First-principles data

The (001) surface of La2ZnO4 [Pnma] was studied in r2SCAN+rVV10, where its γ_surf equals 1.09 J/m^2.
Within r²SCAN, the (131) Hf2ZrSb surface [Cmcm] is found to have a γ_surf of 1.46 J/m^2.
Within PBEsol, the (22-1) Ti4Nb3Mo2 surface [P-1] is found to have a γ_surf of 2.28 J/m^2.
Within PBEsol, the (21-30) surface of IrSb [P63/mmc] is found to have a γ_surf of 1.22 J/m^2.
Within r²SCAN, the (102) Sr2FeCrAsO3 surface [P4/nmm] is found to have a γ_surf of 0.99 J/m^2.
the (160) Ga3SiCN3 surface [Pmn21] was studied in r²SCAN, where its γ_surf equals 2.17 J/m^2.
the (120) PbZn2GeN4 surface [Pmn21] was studied in r²SCAN, where its γ_surf equals 1.33 J/m^2.
the (11-26) GaAlAsP surface [R3m] was studied in r2SCAN+rVV10, where its γ_surf equals 1.21 J/m^2.